[r2SCAN meta-GGA] MgBeSi2As4 (I-4): bulk modulus = 73 GPa
[r2SCAN meta-GGA] MgZn3O4 (Pmn21): bulk modulus = 143 GPa
[r²SCAN+rVV10] Ba2AgBi (Fm-3m): bulk modulus = 31 GPa
[r2SCAN meta-GGA] SiSe2 (silicon diselenide) (I-42d): bulk modulus = 25 GPa
[r²SCAN+rVV10] In5SnSb3Te (P1): bulk modulus = 43 GPa
[r2SCAN meta-GGA] LiPdGa (P3m1): bulk modulus = 90 GPa
[r²SCAN+rVV10] Mg4Pd3CuGeSb3 (R3m): bulk modulus = 89 GPa
[r²SCAN+rVV10] NaSc3S4 (R-3m): bulk modulus = 77 GPa
[r2SCAN meta-GGA] CdBe3Te4 (I-42m): bulk modulus = 54 GPa
[r2SCAN meta-GGA] CuPN2 (R-3m): bulk modulus = 247 GPa
[r2SCAN meta-GGA] LiHoMgWN4 (Pc): bulk modulus = 93 GPa
[r2SCAN meta-GGA] Zn2SnP2Te (I-4m2): bulk modulus = 65 GPa